Q: What does DFT-r2SCAN give for an H atom (neighbours Zn at 1.68 Å (which has 3 O), Zn at 1.83 Å (4 O); nearest O at 2.45 and 2.61 Å) at interstitial H (charge 0; as H on metal; nearest metals Zn at 1.7 Å, Zn at 1.8 Å, Zn at 3.0 Å, Zn at 3.1 Å and Zn at 3.3 Å) in amorphous Ga-Zn mixed oxide with a molar Ga-to-Zn ratio of 1:5 (remark: a learned potential made the glass; this form is never the stable one in HSE06)?
A: The isotropic part of the ¹H hyperfine tensor is 484 MHz, the smallest-magnitude eigenvalue of the ¹H hyperfine matrix is 483 MHz, the intermediate-magnitude principal value of the ¹H hyperfine tensor is 484 MHz and the principal value of A(¹H) with the largest magnitude is 486 MHz.

Task: estimate the DFT-r2SCAN result for an H atom (neighbours In at 1.68 Å (which has 3 O); nearest O at 2.36 and 2.58 Å) at an O vacancy holding one H (charge 0; as H on metal; the missing O was bonded to 2 In and 1 Zn; nearest metals In at 1.9 Å, In at 2.3 Å, Zn at 2.4 Å, In at 3.2 Å and Zn at 3.3 Å) in amorphous InGaZnO4 of low density (5.53 g/cm³) (remark: not checked against measurements; a learned potential made the glass; this form is never the stable one in HSE06).
Answer: isotropic part of the ¹H hyperfine tensor 74.8 MHz, smallest-magnitude eigenvalue of the ¹H hyperfine matrix 73.5 MHz, intermediate-magnitude principal value of the ¹H hyperfine tensor 73.6 MHz and principal value of A(¹H) with the largest magnitude 77.3 MHz

Q: What does LAK on r2SCAN geometries give for a hydroxyl's H at interstitial H (charge 0; with one electron trapped on metals) in amorphous Ga2O3 (remark: not checked against measurements; a learned potential made the glass; such forms are almost never the stable ones; some sites may ionize in a larger cell)?
A: The ¹H isotropic hyperfine coupling a_iso averaged over 4 sites is -16 MHz, the ¹H isotropic hyperfine coupling a_iso (lowest of 4 sites) is -26 MHz, the maximum isotropic ¹H hyperfine coupling constant over 4 sites is -8 MHz and the SD (1σ) of ¹H a_iso over 4 sites is 7.00 MHz.

Q: What does LAK on r2SCAN geometries give for an H atom (neighbours Zn at 1.72 Å (which has 3 O), In at 2.10 Å (5 O); nearest O at 2.60 and 2.63 Å; H at 1.74 Å) with the most spin in its sphere at an O vacancy holding two H (charge +1; as two H on metals; the missing O was bonded to 4 In and 1 Zn; nearest metals Zn at 1.9 Å, In at 2.4 Å, In at 2.6 Å, In at 2.8 Å and In at 2.8 Å) in amorphous In-Zn mixed oxide with a molar In-to-Zn ratio of 5:1 (remark: a learned potential made the glass; the structure isn't a minimum in HSE06; this form is never the stable one in HSE06)?
A: The isotropic part of the ¹H hyperfine tensor is 612 MHz, the smallest-magnitude eigenvalue of the ¹H hyperfine matrix is 610 MHz, the intermediate-magnitude principal value of the ¹H hyperfine tensor is 611 MHz and the principal value of A(¹H) with the largest magnitude is 616 MHz.

Q: What does DFT-r2SCAN give for an H atom (neighbours Ga at 1.70 Å (which has 4 O), Zn at 1.81 Å (3 O); nearest O at 2.53 and 2.58 Å) at an O vacancy holding one H (charge 0; as H on metal; the missing O was bonded to 2 Ga and 1 Zn; nearest metals Ga at 1.8 Å, Ga at 2.0 Å, Zn at 2.1 Å, Ga at 2.9 Å and Ga at 3.6 Å) in a-In–Ga–Zn–O with cation ratio In:Ga:Zn = 1:4:1 (remark: not checked against measurements; a learned potential made the glass; it may ionize in a larger cell; this form is never the stable one in HSE06)?
A: The isotropic part of the ¹H hyperfine tensor is 111 MHz, the smallest-magnitude eigenvalue of the ¹H hyperfine matrix is 107 MHz, the intermediate-magnitude principal value of the ¹H hyperfine tensor is 109 MHz and the principal value of A(¹H) with the largest magnitude is 117 MHz.

Q: What does LAK on r2SCAN geometries give for an H atom (neighbours Zn at 1.71 Å (which has 3 O), Ga at 1.84 Å (3 O); nearest O at 2.47 and 2.51 Å) at an O vacancy holding one H (charge 0; as H on metal; the missing O was bonded to 2 Ga and 2 Zn; nearest metals Ga at 1.9 Å, Zn at 2.1 Å, Ga at 2.1 Å, Zn at 3.2 Å and Ga at 3.2 Å) in amorphous Ga-Zn mixed oxide with a molar Ga-to-Zn ratio of 2:1 (remark: not checked against measurements; a learned potential made the glass; this form is never the stable one in HSE06)?
A: The isotropic part of the ¹H hyperfine tensor is 84 MHz, the smallest-magnitude eigenvalue of the ¹H hyperfine matrix is 80.0 MHz, the intermediate-magnitude principal value of the ¹H hyperfine tensor is 81.0 MHz and the principal value of A(¹H) with the largest magnitude is 92.0 MHz.

Task: estimate the LAK on r2SCAN geometries result for an H atom (neighbours Zn at 1.93 Å (which has 4 O), Ga at 2.16 Å (4 O); nearest O at 2.29 and 2.40 Å) with the most spin in its sphere at interstitial H (charge 0; as H on metal; nearest metals Zn at 1.9 Å, Ga at 2.2 Å, Ga at 2.8 Å, Ga at 2.9 Å and Ga at 3.0 Å) in amorphous Ga-Zn oxide (Ga:Zn = 5:1) (remark: a learned potential made the glass; this form is never the stable one in HSE06).
Answer: isotropic part of the ¹H hyperfine tensor 1181 MHz, smallest-magnitude eigenvalue of the ¹H hyperfine matrix 1175 MHz, intermediate-magnitude principal value of the ¹H hyperfine tensor 1179 MHz and principal value of A(¹H) with the largest magnitude 1187 MHz

Task: estimate the DFT-r2SCAN result for an H atom (neighbours Ga at 1.65 Å (which has 4 O), Ga at 2.05 Å (5 O); nearest O at 2.52 and 2.62 Å) at an O vacancy holding one H (charge 0; as H on metal; the missing O was bonded to 3 Ga; nearest metals Ga at 1.8 Å, Ga at 2.0 Å, Ga at 2.7 Å, Ga at 3.1 Å and Ga at 3.4 Å) in amorphous In-Ga mixed oxide with a molar In-to-Ga ratio of 1:5 (remark: not checked against measurements; a learned potential made the glass; this form is never the stable one in HSE06).
Answer: isotropic part of the ¹H hyperfine tensor 7.5 MHz, smallest-magnitude eigenvalue of the ¹H hyperfine matrix 6.5 MHz, intermediate-magnitude principal value of the ¹H hyperfine tensor 6.9 MHz and principal value of A(¹H) with the largest magnitude 9.2 MHz

Q: What does DFT-r2SCAN give for an H atom (neighbours Zn at 1.89 Å (which has 5 O), Zn at 2.18 Å (4 O); nearest O at 2.19 and 2.48 Å) with the most spin in its sphere at interstitial H (charge 0; as H on metal; nearest metals Zn at 1.9 Å, Zn at 2.2 Å, Zn at 2.7 Å, Zn at 2.7 Å and Zn at 2.9 Å) in amorphous In-Zn mixed oxide with a molar In-to-Zn ratio of 1:3 (remark: a learned potential made the glass; this form is never the stable one in HSE06)?
A: The isotropic part of the ¹H hyperfine tensor is 1071 MHz, the smallest-magnitude eigenvalue of the ¹H hyperfine matrix is 1066 MHz, the intermediate-magnitude principal value of the ¹H hyperfine tensor is 1072 MHz and the principal value of A(¹H) with the largest magnitude is 1074 MHz.

Task: estimate the LAK on r2SCAN geometries result for an H atom (neighbours Ga at 1.70 Å (which has 3 O), Ga at 1.73 Å (3 O); nearest O at 2.66 and 2.69 Å) at an O vacancy holding one H (charge 0; as H on metal; the missing O was bonded to 2 Ga and 1 Zn; nearest metals Ga at 1.8 Å, Ga at 2.0 Å, Zn at 2.4 Å, Ga at 3.6 Å and Ga at 3.7 Å) in amorphous Ga-Zn oxide (Ga:Zn = 1:1) (remark: not checked against measurements; a learned potential made the glass; this form is never the stable one in HSE06).
Answer: isotropic part of the ¹H hyperfine tensor 71.7 MHz, smallest-magnitude eigenvalue of the ¹H hyperfine matrix 64.1 MHz, intermediate-magnitude principal value of the ¹H hyperfine tensor 65.2 MHz and principal value of A(¹H) with the largest magnitude 85.7 MHz

Q: What does DFT-r2SCAN give for an H atom (neighbours Zn at 1.61 Å (which has 2 O), In at 1.83 Å (4 O); nearest O at 2.48 and 2.81 Å) at an O vacancy holding one H (charge 0; as H on metal; the missing O was bonded to 2 In and 1 Zn; nearest metals Zn at 1.8 Å, In at 2.1 Å, In at 2.4 Å, Zn at 2.9 Å and Ga at 3.6 Å) in a-In–Ga–Zn–O with cation ratio In:Ga:Zn = 2:1:2 (remark: not checked against measurements; a learned potential made the glass; this form is never the stable one in HSE06)?
A: The isotropic part of the ¹H hyperfine tensor is 70 MHz, the smallest-magnitude eigenvalue of the ¹H hyperfine matrix is 67.6 MHz, the intermediate-magnitude principal value of the ¹H hyperfine tensor is 68.8 MHz and the principal value of A(¹H) with the largest magnitude is 73.7 MHz.

Task: estimate the HSE06 on r2SCAN geometries result for an H atom (neighbours In at 1.83 Å (which has 4 O), In at 2.12 Å (5 O); nearest O at 2.71 and 2.72 Å) at an O vacancy holding two H (charge +1; as two H on metals; the missing O was bonded to 2 In and 1 Zn; nearest metals Zn at 1.8 Å, In at 2.1 Å, In at 2.2 Å, In at 3.2 Å and In at 3.4 Å) in amorphous In-Zn mixed oxide with a molar In-to-Zn ratio of 1:1 (remark: a learned potential made the glass; the structure isn't a minimum in HSE06; this form is never the stable one in HSE06).
Answer: isotropic part of the ¹H hyperfine tensor 118 MHz, smallest-magnitude eigenvalue of the ¹H hyperfine matrix 116 MHz, intermediate-magnitude principal value of the ¹H hyperfine tensor 117 MHz and principal value of A(¹H) with the largest magnitude 121 MHz

Task: estimate the DFT-r2SCAN result for an H atom (neighbours Zn at 1.61 Å (which has 3 O), Zn at 1.74 Å (4 O), Zn at 1.88 Å (4 O); nearest O at 2.17 and 2.47 Å) at interstitial H (charge 0; as H on metal; nearest metals Zn at 1.6 Å, Zn at 1.7 Å, Zn at 1.9 Å, Zn at 3.2 Å and Zn at 3.2 Å) in a-In–Ga–Zn–O with cation ratio In:Ga:Zn = 2:1:3 (remark: a learned potential made the glass; the structure isn't a minimum in HSE06; this form is never the stable one in HSE06).
Answer: isotropic part of the ¹H hyperfine tensor 437 MHz, smallest-magnitude eigenvalue of the ¹H hyperfine matrix 435 MHz, intermediate-magnitude principal value of the ¹H hyperfine tensor 435 MHz and principal value of A(¹H) with the largest magnitude 440 MHz

Q: What does HSE06 on r2SCAN geometries give for an H that isn't a hydroxyl's at an O vacancy holding one H (charge 0; with one electron trapped on metals) in a-In–Ga–Zn–O with cation ratio In:Ga:Zn = 1:3:6 (remark: not checked against measurements; a learned potential made the glass; such forms are almost never the stable ones; some sites may ionize in a larger cell)?
A: The isotropic ¹H hyperfine coupling (mean over the 3 sites where it's bonded to 1 In and 1 Zn) is 79 MHz.

Task: estimate the HSE06 on r2SCAN geometries result for an H atom (neighbours Zn at 1.73 Å (which has 3 O), Zn at 1.96 Å (4 O); nearest O at 2.28 and 2.52 Å) at interstitial H (charge 0; as H on metal; nearest metals Zn at 1.7 Å, Zn at 2.0 Å, Ga at 2.6 Å, Ga at 3.3 Å and In at 3.3 Å) in a-In–Ga–Zn–O with cation ratio In:Ga:Zn = 1:1:2 (remark: a learned potential made the glass; the structure isn't a minimum in HSE06; this form is never the stable one in HSE06).
Answer: isotropic part of the ¹H hyperfine tensor 811 MHz, smallest-magnitude eigenvalue of the ¹H hyperfine matrix 809 MHz, intermediate-magnitude principal value of the ¹H hyperfine tensor 810 MHz and principal value of A(¹H) with the largest magnitude 814 MHz

Task: estimate the HSE06 on r2SCAN geometries result for an H atom (neighbours In at 1.78 Å (which has 4 O); nearest O at 2.45 and 2.47 Å) at an O vacancy holding one H (charge 0; as H on metal; the missing O was bonded to 2 In and 2 Zn; nearest metals In at 2.0 Å, Zn at 2.0 Å, In at 2.2 Å, Zn at 2.7 Å and Ga at 3.6 Å) in amorphous In-Ga-Zn oxide (In:Ga:Zn = 5:1:6) (remark: not checked against measurements; a learned potential made the glass; this form is never the stable one in HSE06).
Answer: isotropic part of the ¹H hyperfine tensor 60.1 MHz, smallest-magnitude eigenvalue of the ¹H hyperfine matrix 58.8 MHz, intermediate-magnitude principal value of the ¹H hyperfine tensor 59.1 MHz and principal value of A(¹H) with the largest magnitude 62.5 MHz

Task: estimate the DFT-r2SCAN result for an H that isn't a hydroxyl's at interstitial H (charge 0; with a neutral H atom or a hole on O) in amorphous In-Zn mixed oxide with a molar In-to-Zn ratio of 2:1 (remark: a learned potential made the glass; such forms are almost never the stable ones; most sites ionize in HSE06).
Answer: ¹H isotropic hyperfine coupling a_iso averaged over 4 sites 835 MHz, ¹H isotropic hyperfine coupling a_iso (lowest of 4 sites) 759 MHz, maximum isotropic ¹H hyperfine coupling constant over 4 sites 957 MHz and SD (1σ) of ¹H a_iso over 4 sites 85 MHz

Q: What does LAK on r2SCAN geometries give for an H atom (neighbours In at 1.77 Å (which has 4 O), In at 1.91 Å (5 O); nearest O at 2.34 and 2.67 Å) at an O vacancy holding one H (charge 0; as H on metal; the missing O was bonded to 3 In and 1 Ga; nearest metals In at 1.6 Å, Ga at 2.2 Å, In at 2.3 Å, In at 3.3 Å and Ga at 3.6 Å) in amorphous In-Ga mixed oxide with a molar In-to-Ga ratio of 1:1 (remark: not checked against measurements; a learned potential made the glass; this form is never the stable one in HSE06)?
A: The isotropic part of the ¹H hyperfine tensor is 12.9 MHz, the smallest-magnitude eigenvalue of the ¹H hyperfine matrix is 11.5 MHz, the intermediate-magnitude principal value of the ¹H hyperfine tensor is 12.0 MHz and the principal value of A(¹H) with the largest magnitude is 15.2 MHz.

Q: What does HSE06 on r2SCAN geometries give for an H atom (neighbours Ga at 1.68 Å (which has 3 O), Ga at 1.74 Å (3 O); nearest O at 2.66 and 2.72 Å) at an O vacancy holding one H (charge 0; as H on metal; the missing O was bonded to 3 Ga; nearest metals Ga at 1.9 Å, Ga at 1.9 Å, Ga at 2.0 Å, Ga at 3.3 Å and Ga at 3.3 Å) in a-In–Ga–Zn–O with cation ratio In:Ga:Zn = 1:3:2 (remark: not checked against measurements; a learned potential made the glass; it may ionize in a larger cell; this form is never the stable one in HSE06)?
A: The isotropic part of the ¹H hyperfine tensor is 25.7 MHz, the smallest-magnitude eigenvalue of the ¹H hyperfine matrix is 13.1 MHz, the intermediate-magnitude principal value of the ¹H hyperfine tensor is 15.3 MHz and the principal value of A(¹H) with the largest magnitude is 48.8 MHz.

Task: estimate the DFT-r2SCAN result for an H atom (neighbours In at 2.03 Å (which has 5 O); nearest O at 2.65 and 2.72 Å; H at 0.930 Å) at an O vacancy holding two H (charge +1; as H2; the missing O was bonded to 2 In, 1 Ga and 1 Zn; nearest metals Zn at 2.3 Å, In at 2.3 Å, In at 2.5 Å, Ga at 2.5 Å and In at 3.3 Å) in a-In–Ga–Zn–O with cation ratio In:Ga:Zn = 1:2:1 (remark: not checked against measurements; a learned potential made the glass; this form is never the stable one in HSE06).
Answer: isotropic part of the ¹H hyperfine tensor 238 MHz, smallest-magnitude eigenvalue of the ¹H hyperfine matrix 224 MHz, intermediate-magnitude principal value of the ¹H hyperfine tensor 228 MHz and principal value of A(¹H) with the largest magnitude 260 MHz

Task: estimate the DFT-r2SCAN result for an H atom (neighbours Zn at 1.80 Å (which has 3 O), Zn at 1.87 Å (4 O); nearest O at 2.13 and 2.31 Å) with the most spin in its sphere at an O vacancy holding two H (charge +1; as two H on metals; the missing O was bonded to 2 In and 2 Zn; nearest metals Zn at 2.0 Å, In at 2.0 Å, Zn at 2.2 Å, In at 2.9 Å and Ga at 3.0 Å) in a-In–Ga–Zn–O with cation ratio In:Ga:Zn = 1:1:4 (remark: a learned potential made the glass; the structure isn't a minimum in HSE06; this form is never the stable one in HSE06).
Answer: isotropic part of the ¹H hyperfine tensor 730 MHz, smallest-magnitude eigenvalue of the ¹H hyperfine matrix 727 MHz, intermediate-magnitude principal value of the ¹H hyperfine tensor 730 MHz and principal value of A(¹H) with the largest magnitude 732 MHz